niobium sulfide NbS₂, nanosheet by r2SCAN → E_vac − E_F 6.19 eV
Ti₂Te₂P, nanosheet by rev-vdW-DF2 → E_vac − E_F 5.13 eV